Simulation summary

the acidic hydrolysis of the Si-Si bond of SiH(OH)2-SiH3 (Si cluster model) by H3O⁺(aq) (3 additional explicit water molecules, 1 M etchant, direct pathway without adduct formation) was studied in B3LYP-D4/C-PCM (remark: this method missed its lab check; probably too high, as the hydronium must stay beside the bond), where its ΔG at 25 °C from the lower to the upper of the two points defining the ωB97M-V barrier equals 151.9 kJ/mol.
Within HSE06 at r2SCAN's lattice, the beryllium-boron pair (Be_i–B_Ga) in Ga1 N1 (charge 0, C1 but nearly Cs symmetry, local vibrational mode: the 2nd highest of 13) is found to have an ω_harm of 1001 cm-1.
Within r2SCAN+rVV10 on rescaled r2SCAN geometries, Cl at a vacancy trap on the Si sublattice of Mo3 Si1 (space group Pm-3n) (Cl coordination: 12 Mo, incl. E_f(V_Si) vs. elemental Si, Cl source: Cl2 gas) (remark: not checked against measurements) is found to have a dissolution energy neglecting zero-point vibrations of 5.00 eV and a solution energy with zero-point vibrational energy (ZPVE) evaluated at the r2SCAN level of 5.02 eV.
The vacancy-nitrogen pair (Vac_Al–N_i) in Al1 Au1 (space group P21/m) (2e-site Al vacancy, first neighbor Au at 2.61 Å, β of 92°) was studied in LAK + defect scattering theory (remark: not checked against measurements; a host atom left its site as it relaxed; may depend on the cell's size; only metastable, as the same atoms are lower as a pair), where its Tr(Δρ0)/(3c) (c → 0) equals 34.2 μΩ cm per at.%.
An O atom (bonded to 3 In; 3.53 Å from the defect) at an O vacancy holding one H (charge -1; as H on metal; the missing O was bonded to 4 In; nearest metals In at 1.9 Å, In at 2.0 Å, In at 2.3 Å, In at 2.9 Å and Zn at 3.7 Å) in amorphous In-Zn-O with In:Zn = 5:1 was studied in LAK on r2SCAN geometries (remark: such values missed their lab check; a learned potential made the glass; it may ionize in a larger cell; metals trap two of the electrons, and in HSE06 such forms are almost never as stable as charge +1), where its oxygen-17 quadrupolar coupling C_Q equals 3.74 MHz.
the surface reaction N2H4(ads) → 2 NH2(ads) on Ru(0001) with PF3 preadsorbed at a coverage of 2.9 nm⁻² (slab cell with a surface area of 1.02 nm²) was studied in rev-vdW-DF2 (remark: this method missed its lab check on clean surfaces' barriers; any barrier to entering the layer is left out), where its transition-state energy referenced to the vapor-phase reactant equals -1.58 eV.
the reactant-side complex (gas-phase ligand exchange, CoCl2 + Si2H6 → CoHCl + SiH3SiH2Cl) (on the quartet potential energy surface) was studied in ωB97X-D3(BJ), where its Co–Cl separation for the bond that undergoes scission in the reaction equals 2.18 Å, its MBO(Co–Cl) for the bond broken during the reaction equals 0.89, its Si–H separation for the bond that undergoes scission in the reaction equals 1.52 Å, its MBO(Si–H) for the bond broken during the reaction equals 0.75, its Co-H bond distance (bond that forms during the reaction) equals 1.93 Å and its MBO(Co–H) for the bond formed during the reaction equals 0.21.
The etch step (*Si)2(*SiH)Si(NH2) + HBr(g) → (*Si)(*SiH)SiBr(NH2) + *SiH (HBr breaking the Si-Si back bond) on Si(100)-(2×1) surface with one NH2 and one H per dimer (all NH2 on the same side of the dimer row) (A_cell = 1.18 nm²) was studied in r2SCAN+rVV10 (remark: not checked against measurements; a proton is already shared or passed in the adsorbed state), where its reactant adsorption energy (negative if bound) equals -1.08 eV.